Computed values

When oxygen-site carbon (C_O) in layered perovskite Ca2Nb2O7 in P2_1, monoclinic is calculated with r²SCAN, against HSE06's band edges, the peak of the defect's emission is 2.26 eV and the defect's classical barrier to capture is 1.10 eV.
We ran r²SCAN+rVV10, against HSE06's band edges on antimony-site palladium (Pd_Sb) in Sb3AsS6 in Pmc2_1, orthorhombic and found that its peak of the defect's emission is 0.69 eV and its defect's classical barrier to capture is 0.33 eV.